GGA-PBEsol gives a neutral Ge vacancy (site 2 of 15) in SnGe15 in R3m (48-atom cell, Sn-rich) (remark: doubtful) a formation energy of 2.28 eV.

r2SCAN meta-GGA predicts that neutral antisite Zn on the Sr sublattice in tetragonal GaInSrZn<sub>2</sub> in I4mm, No. 107 (25-atom cell, μ<sub>i</sub> = μ<sub>i</sub>(pure element)) has a formation energy of 3.14 eV.